Calculated properties

formula  symmetry  case  method  result
GeMo$_{2}$O$_{6}$(211) slab  P4$_{2}$/mnm, #136  -  r2SCAN meta-GGA  E$_{surf}$ 1.5 J/m²
Tl$_{3}$In$_{5}$O$_{16}$H$_{16}$F$_{8}$  P$\bar{1}$, #2  -  HSE06+D3  magnetic moment per atom 0.0 μ_B/atom
Cu$_{11}$IrNi$_{14}$Co$_{18}$  R3m, #160  -  r2SCAN meta-GGA  calculated density 9.60 g/cm^3; N(E$_{F}$) 0.64 per eV per atom
InMoO$_{5}$H  P$\bar{1}$, #2  -  HSE06+D3  atomic volume 15 A^3/atom
Cs5Mo4AsO16  P-1  -  r2SCAN meta-GGA  formation energy per atom -2.1 eV/atom
CaMg5Ni2O8  I4/mmm  -  r²SCAN+U+rVV10, without spin-orbit coupling, at 300 K  electron DOS mass 3.08 mₑ; hole density-of-states effective mass 4.26 mₑ
NiBiF$_{6}$  P$\bar{1}$, #2  -  r2SCAN meta-GGA  compression modulus 16 GPa
VPaO$_{5}$  Pbcm, #57  -  r2SCAN meta-GGA  formation energy per atom -3.2 eV/atom
W$_{4}$V(103) slab  I4/mmm, #139  -  r2SCAN meta-GGA  electron work function 4.4 eV
B$_{4}$AsP$_{3}$  Pmn2$_{1}$, #31  -  r2SCAN meta-GGA  shear modulus G 165 GPa; elastic modulus (E) 370 GPa
AgS$_{2}$O$_{7}$(110) slab  C2/c, #15  on: cation  r2SCAN meta-GGA  ΔE$_{ads}$(H$_{2}$O) at a metal/metalloid cation site -0.60 eV; ΔE$_{ads}$(NH$_{3}$) at a metal/metalloid cation site -1.18 eV; adsorption energy difference (H$_{2}$O minus NH$_{3}$) at a metal or metalloid cation site 0.58 eV
LiMg4AlV4O10  P-1  -  r²SCAN+U  magnetic moment per atom 0.0 μ_B/atom